Q: What does r2SCAN give for neutral antisite Rh on the Ti sublattice (RhTi) in Ti₂Rh₉Zn (space group P4/mmm) (48 atoms per supercell)?
A: The avg. 1NN radial relaxation around the defect (+ outward, − inward) is -0.012 angstrom and the largest displacement of a host atom is 0.034 angstrom.

Q: What does r2SCAN give for a neutral Cu-site vacancy (VCu) in Mg₂ScCu (space group P4mm) (32 atoms per supercell)?
A: The avg. 1NN radial relaxation around the defect (+ outward, − inward) is -0.020 angstrom and the largest displacement of a host atom is 0.057 angstrom.

Task: estimate the r2SCAN result for a neutral Ga-site vacancy (VGa) (4-fold site) in LaRuNiGa₂ (space group P4/nmm) (30 atoms per supercell) (remark: doubtful: the cell's symmetry or starting geometry may have kept it from a lower structure).
Answer: avg. 1NN radial relaxation around the defect (+ outward, − inward) -0.774 angstrom and largest displacement of a host atom 0.781 angstrom

Task: estimate the r2SCAN result for a neutral Ti-site vacancy (VTi) (8-fold site) in Ti₃Bi (space group C2) (32 atoms per supercell).
Answer: avg. 1NN radial relaxation around the defect (+ outward, − inward) -0.065 angstrom and largest displacement of a host atom 0.333 angstrom